Calculated properties

DFT-LDA run on In4AuSb4As (Imm2, No. 44) (remark: doubtful: it includes the strain energy of another functional's geometry) finished: mixing energy relative to In4AuSb5 and In4AuAs5 in the Imm2 structure = 15.62 meV per atom
DFT-LDA run on In4AuSbAs4 (Imm2, No. 44) (remark: doubtful: it includes the strain energy of another functional's geometry) finished: mixing energy relative to In4AuSb5 and In4AuAs5 in the Imm2 structure = -15.74 meV per atom